DFT results

CdHg2Te2Se (Cmc21); GAM; volume per atom 36.8 Å³ per atom
TiFeCoGa (F4̄3m); r2SCAN meta-GGA; volume per atom 11.9 Å³ per atom